With r2SCAN, we obtain for He trapped at a vacancy of Ni in NiSi in Pnma (He next to 6 Si and 4 Ni, including the vacancy's formation, He taken from He gas, removed Ni referred to the pure element) (remark: not checked against measurements) an energy of solution ΔE<sub>sol</sub> (ZPE not included) of 4.30 eV and a dissolution energy including zero-point vibrational energy of 4.41 eV.

With ωB97M-V//ωB97X-D3(BJ), we obtain for gas-phase elimination of atomic fluorine from CoF(CO)⁺ yielding Co(CO)⁺ (remark: not checked against measurements; unsure, as CCSD(T) disagrees) a 0 K dissociation energy of 3.46 eV.